DFT results

Calculations on Na2Ba2O6 [P21/c] with r2SCAN meta-GGA yield a self-trapped hole level depth of 2.60 eV and a stabilisation energy of the self-trapped hole relative to the delocalised hole of 1.15 eV.

With r2SCAN meta-GGA, we obtain for ZnMg15S16 [Cmm2] a self-trapped hole level depth of 1.63 eV and a stabilisation energy of the self-trapped hole relative to the delocalised hole of 0.37 eV.